{"formula": "tetragonal Ti-Pd-In compound TiPd9In2", "sg": "P4/mmm", "xc": "DFT (r2SCAN)", "permittivity at 633 nm (ε1)": -11, "permittivity at 633 nm (ε2)": 41}
{"formula": "Ta2MoGa", "sg": "P4/mmm", "xc": "DFT (r2SCAN)", "permittivity at 633 nm (ε1)": 7.2, "permittivity at 633 nm (ε2)": 28}
{"formula": "hexagonal Tl5Mg3Br12 (thallium magnesium bromide)", "sg": "P-62m", "xc": "r2SCAN+rVV10", "permittivity at 633 nm (ε1)": 3.7, "permittivity at 633 nm (ε2)": 0.19}
{"formula": "tetragonal Pd-Ag-Au compound Pd3AgAu12", "sg": "P4/mmm", "xc": "DFT (r2SCAN)", "permittivity at 633 nm (ε1)": -7.0, "permittivity at 633 nm (ε2)": 12}
{"formula": "orthorhombic La3Ni2Ag2Si4 (lanthanum nickel silver silicide)", "sg": "Immm", "xc": "DFT (r2SCAN)", "permittivity at 633 nm (ε1)": 4.6, "permittivity at 633 nm (ε2)": 12}
{"formula": "tetragonal CaLaBiO (calcium lanthanum bismuth oxide)", "sg": "P4/nmm", "xc": "r2SCAN+rVV10", "permittivity at 633 nm (ε1)": 12, "permittivity at 633 nm (ε2)": 2.4}
{"formula": "tetragonal Y-Pd-Zn-Al compound Y2PdZn3Al4", "sg": "P-4m2", "xc": "DFT (r2SCAN)", "permittivity at 633 nm (ε1)": -0.11, "permittivity at 633 nm (ε2)": 19}
{"formula": "cubic Hf-Zr-Fe-Rh compound HfZrFeRh", "sg": "F-43m", "xc": "DFT (r2SCAN)", "permittivity at 633 nm (ε1)": 4.0, "permittivity at 633 nm (ε2)": 19}
{"formula": "monoclinic La-Cu-Ag compound LaCuAg2", "sg": "C2/c", "xc": "DFT (r2SCAN)", "permittivity at 633 nm (ε1)": -1.3, "permittivity at 633 nm (ε2)": 16}
{"formula": "Sc8CSe4S3", "sg": "R-3m", "xc": "DFT (r2SCAN)", "permittivity at 633 nm (ε1)": -0.97, "permittivity at 633 nm (ε2)": 5.4}
{"formula": "tetragonal Co-Pd compound Co4Pd3", "sg": "I4/mmm", "xc": "DFT (r2SCAN)", "permittivity at 633 nm (ε1)": -20, "permittivity at 633 nm (ε2)": 21}
{"formula": "monoclinic Ba-Rh-Ag compound Ba4Rh2Ag5", "sg": "P2/m", "xc": "DFT (r2SCAN)", "permittivity at 633 nm (ε1)": 0.43, "permittivity at 633 nm (ε2)": 14}
{"formula": "tetragonal Sr-Zn-In compound Sr2ZnIn7", "sg": "P-4m2", "xc": "DFT (r2SCAN)", "permittivity at 633 nm (ε1)": 0.09, "permittivity at 633 nm (ε2)": 27}
{"formula": "tetragonal Ta-Ru-Rh compound Ta2RuRh", "sg": "I4/mmm", "xc": "DFT (r2SCAN)", "permittivity at 633 nm (ε1)": 12, "permittivity at 633 nm (ε2)": 25}
{"formula": "hexagonal Ba-Pt-In compound BaPt2In", "sg": "P63/mmc", "xc": "DFT (r2SCAN)", "permittivity at 633 nm (ε1)": -3.7, "permittivity at 633 nm (ε2)": 8.8}
{"formula": "La5AgGa4", "sg": "P4/mmm", "xc": "DFT (r2SCAN)", "permittivity at 633 nm (ε1)": -6.5, "permittivity at 633 nm (ε2)": 23}
{"formula": "orthorhombic Mg-Ag-In compound Mg7Ag5In", "sg": "Imm2", "xc": "DFT (r2SCAN)", "permittivity at 633 nm (ε1)": -27, "permittivity at 633 nm (ε2)": 16}
{"formula": "rhombohedral Sc-Co-Cu-Zn compound Sc4CoCu2Zn", "sg": "R-3m", "xc": "DFT (r2SCAN)", "permittivity at 633 nm (ε1)": -0.15, "permittivity at 633 nm (ε2)": 11}
{"formula": "monoclinic Ti-Pd-Sn compound TiPd8Sn2", "sg": "C2/m", "xc": "DFT (r2SCAN)", "permittivity at 633 nm (ε1)": -7.4, "permittivity at 633 nm (ε2)": 33}
{"formula": "SrPt3Cu2", "sg": "P6/mmm", "xc": "DFT (r2SCAN)", "permittivity at 633 nm (ε1)": -6.4, "permittivity at 633 nm (ε2)": 26}
{"formula": "tetragonal AsGeHf4", "sg": "P4/mcc", "xc": "DFT (r2SCAN)", "permittivity at 633 nm (ε1)": 5.4, "permittivity at 633 nm (ε2)": 19}
{"formula": "BiNbNiSe3", "sg": "P21/m", "xc": "DFT (r2SCAN)", "permittivity at 633 nm (ε1)": 6.1, "permittivity at 633 nm (ε2)": 15}
{"formula": "orthorhombic La2Ni5Si3 (lanthanum nickel silicide)", "sg": "Ibam", "xc": "DFT (r2SCAN)", "permittivity at 633 nm (ε1)": -4.4, "permittivity at 633 nm (ε2)": 15}
{"formula": "hexagonal Ti6Sn2S (titanium tin sulfide)", "sg": "P-62m", "xc": "DFT (r2SCAN)", "permittivity at 633 nm (ε1)": -3.9, "permittivity at 633 nm (ε2)": 21}
{"formula": "orthorhombic La-Pt compound La5Pt6", "sg": "Cmmm", "xc": "DFT (r2SCAN)", "permittivity at 633 nm (ε1)": 8.1, "permittivity at 633 nm (ε2)": 17}
{"formula": "tetragonal Pt-Cu-Zn compound Pt5Cu4Zn", "sg": "P4/mmm", "xc": "DFT (r2SCAN)", "permittivity at 633 nm (ε1)": -9.3, "permittivity at 633 nm (ε2)": 15}
{"formula": "hexagonal Mg-In compound Mg5In4", "sg": "P63/mcm", "xc": "DFT (r2SCAN)", "permittivity at 633 nm (ε1)": -34, "permittivity at 633 nm (ε2)": 15}
{"formula": "trigonal As2C2Hf3Ti", "sg": "P3m1", "xc": "DFT (r2SCAN)", "permittivity at 633 nm (ε1)": 7.2, "permittivity at 633 nm (ε2)": 14}
{"formula": "tetragonal Co-Ni-Al compound Co2NiAl3", "sg": "P4/mmm", "xc": "DFT (r2SCAN)", "permittivity at 633 nm (ε1)": 0.89, "permittivity at 633 nm (ε2)": 14}
{"formula": "tetragonal Mn-Pt-Al compound MnPt6Al", "sg": "P4/mmm", "xc": "DFT (r2SCAN)", "permittivity at 633 nm (ε1)": -0.21, "permittivity at 633 nm (ε2)": 27}
{"formula": "tetragonal BaSrMg2Ge2 (barium strontium magnesium germanide)", "sg": "P4mm", "xc": "DFT (r2SCAN)", "permittivity at 633 nm (ε1)": 22, "permittivity at 633 nm (ε2)": 15}
{"formula": "tetragonal Sr-Cu-Ag-Sn compound Sr2Cu3AgSn4", "sg": "P-4m2", "xc": "DFT (r2SCAN)", "permittivity at 633 nm (ε1)": -7.9, "permittivity at 633 nm (ε2)": 8.1}